Calculated properties

orthorhombic MgSb [Pbca]
functional: r2SCAN+rVV10
ΔHf: -0.4 eV per atom

orthorhombic Sn2CdHgCs4 [Pmma]
functional: r2SCAN+rVV10
ΔHf: -0.3 eV per atom